Computed values

Within HSEsol, In<sub>2</sub>TlCsTe<sub>4</sub> (I422) is found to have a magnetization M of 0.00 Bohr magnetons per atom. Co<sub>3</sub>H<sub>2</sub> (I4/mmm) was studied in DFT (PBE), where its volume per atom equals 7.6 Å³ per atom.